Simulation summary

Calculations on In<sub>2</sub>SeS (P2/m) with LDA yield a calculated band gap E<sub>g</sub> of 0.4 eV.
With vdW-DF2, we obtain for Sr<sub>2</sub>LaNbO<sub>6</sub> (C2/m) a directional harmonic mean hole mass ⟨1/m<sub>h</sub>*⟩⁻¹ of 3.276 m_e.
With r2SCANh, we obtain for NaTaI6 (sodium tantalum iodide) (C2/m) ((010) in-plane biaxial strain of -1%) a calculated band gap E<sub>g</sub> of 1.8 eV.
Calculations on PtNi<sub>7</sub> (Cmmm) with TM yield a net magnetic moment μ of 0.6 μB per atom.